Simulation summary

formula, symmetry, system, method, result
SiB₄CP₄, R3m, -, DFT (PBE), enthalpy of formation -0.35 eV per atom
Heusler Cu₂ZrAl, Fm3̄m, -, r2SCAN meta-GGA, volumetric mass density 6.82 g/cm^3; E_coh 4.66 eV per atom; D(EF) 0.30 per eV per atom
Rb₂GeBr₆, P6₃mc, -, HSE06 hybrid DFT, calculated lowest direct bandgap 1.99 eV
2H-WSeS, -, -, r2SCAN meta-GGA, enthalpy of formation -0.75 eV per atom
CsFeI₄, Pnma, -, r2SCAN+U+rVV10, highest magnetic moment on any atom 3.82 μB; saturation magnetisation μ_0M_s 0.00 T; magnetic energy difference ΔE = E_other − EFM (lowest-energy other order) -20 meV per magnetic atom
AlAsO₃, R3̄, -, r2SCAN+D4, volumetric mass density 4.02 g/cm^3; energy above the lowest-energy combination of other phases 2 meV atom⁻¹
LaTa₇N₂, P4/mmm, -, r2SCAN meta-GGA, modulus of rigidity (G) 55 GPa; modulus of elasticity 149 GPa
ThZrO₄, C2/c, compare: mixture, LDA against the same mixture, LDA energy relative to the mixture of competing phases 62 meV atom⁻¹
CaAlBO₄, Pnma, -, r2SCAN meta-GGA, magnetic moment per atom 0.00 μB per atom
BaSrBiFeO6, F-43m, -, r2SCAN+U, calculated lowest direct bandgap 0.57 eV
NaCuMn3Se4, Pmn21, -, r2SCAN meta-GGA, highest magnetic moment on any atom 4.18 μB; saturation magnetisation μ_0M_s 0.00 T; magnetic energy difference ΔE = E_other − EFM (lowest-energy other order) -197 meV per magnetic atom
Mg₃PoSe₂, Cmc2₁, -, r2SCAN+rVV10, enthalpy of formation -1.20 eV per atom